{"compound": "Nd3AsSe3", "space_group": "R3c", "method": "PBEsol's harmonic phonons", "remark": "4f levels left out", "zero-point renormalization of the band gap at fixed lattice parameters [meV]": -40, "fixed-cell bandgap shift ΔE_g at T = 300 K [meV]": -84}